Sc18Hf4Zn41 (No. 143), compare: mixture; LDA against the same mixture relaxed again; E(compound) − E(competing-phase mixture) in DFT-LDA: 24 meV per atom
CsBe2ScAl6V2O18 (No. 166), compare: mixture; LDA against the same mixture relaxed again; E(compound) − E(competing-phase mixture) in DFT-LDA: 45 meV per atom
Lu5W2N5 (No. 139), compare: mixture; LDA against the same mixture relaxed again; E(compound) − E(competing-phase mixture) in DFT-LDA: 59 meV per atom
copper(I) orthovanadate (Cu3VO4) (No. 121), compare: mixture; LDA against the same mixture relaxed again; E(compound) − E(competing-phase mixture) in DFT-LDA: 3 meV per atom
NiZr8As4Te8 (R-3m), compare: mixture; LDA against the same mixture relaxed again; E(compound) − E(competing-phase mixture) in DFT-LDA: 22 meV per atom
TaNi (No. 129), compare: mixture; LDA against the same mixture relaxed again; E(compound) − E(competing-phase mixture) in DFT-LDA: 57 meV per atom
Sr15LaBiCr15O64 (No. 81), compare: mixture; LDA against the same mixture relaxed again; E(compound) − E(competing-phase mixture) in DFT-LDA: 28 meV per atom
MgHf4Nb6Sn4C8 (No. 10), compare: mixture; LDA against the same mixture relaxed again; E(compound) − E(competing-phase mixture) in DFT-LDA: 15 meV per atom
MnSiAs2O6 (No. 2), compare: mixture; LDA against the same mixture relaxed again; E(compound) − E(competing-phase mixture) in DFT-LDA: 15 meV per atom
tantalum monosulfide (TaS) (No. 187), compare: mixture; LDA against the same mixture relaxed again; E(compound) − E(competing-phase mixture) in DFT-LDA: 99 meV per atom
ScFeP (No. 62), compare: mixture; LDA against the same mixture relaxed again; E(compound) − E(competing-phase mixture) in DFT-LDA: -139 meV per atom
La5Ge3 (No. 193), compare: mixture; LDA against the same mixture relaxed again; E(compound) − E(competing-phase mixture) in DFT-LDA: 41 meV per atom
AuInTe2 (No. 122), compare: mixture; LDA against the same mixture relaxed again; E(compound) − E(competing-phase mixture) in DFT-LDA: 19 meV per atom
LaCo4B (P6/mmm), compare: mixture; LDA against the same mixture relaxed again; E(compound) − E(competing-phase mixture) in DFT-LDA: -4 meV per atom
Th7Co4Ge2Si7 (No. 6), compare: mixture; LDA against the same mixture relaxed again; E(compound) − E(competing-phase mixture) in DFT-LDA: 29 meV per atom
Pd3CuAs8 (No. 148), compare: mixture; LDA against the same mixture relaxed again; E(compound) − E(competing-phase mixture) in DFT-LDA: 27 meV per atom
RaZn7Sc16O32 (No. 215), compare: mixture; LDA against the same mixture relaxed again; E(compound) − E(competing-phase mixture) in DFT-LDA: 65 meV per atom
CsCu5AuP2 (No. 123), compare: mixture; LDA against the same mixture relaxed again; E(compound) − E(competing-phase mixture) in DFT-LDA: 28 meV per atom
Os3Ir2ZnSi4 (No. 166), compare: mixture; LDA against the same mixture relaxed again; E(compound) − E(competing-phase mixture) in DFT-LDA: 57 meV per atom
NiPd3Be4 (No. 123), compare: mixture; LDA against the same mixture relaxed again; E(compound) − E(competing-phase mixture) in DFT-LDA: 11 meV per atom
Y4Te4I (No. 87), compare: mixture; LDA against the same mixture relaxed again; E(compound) − E(competing-phase mixture) in DFT-LDA: 36 meV per atom
Ta4Ag3Al4C2 (No. 164), compare: mixture; LDA against the same mixture relaxed again; E(compound) − E(competing-phase mixture) in DFT-LDA: 24 meV per atom
Li9Co8Al19 (No. 162), compare: mixture; LDA against the same mixture relaxed again; E(compound) − E(competing-phase mixture) in DFT-LDA: 16 meV per atom
TiW4C5 (No. 194), compare: mixture; LDA against the same mixture relaxed again; E(compound) − E(competing-phase mixture) in DFT-LDA: -5 meV per atom